formula; space group; case; method; electron effective mass [m_0]
trigonal Cu2AuI3; P3m1; +1.2% uniaxial strain along [11-20]; GLLB-SC; 0.14
monoclinic ordered Sn0.5Si0.5O2; P2; +2.4% biaxial strain in the (010) plane, other dimensions held; DFT (PBEsol); 0.48
B1 CsBr; -; -; LAK; 0.38
monoclinic SnHfGeSi3N8; Pm; -; DFT (PBE); 0.37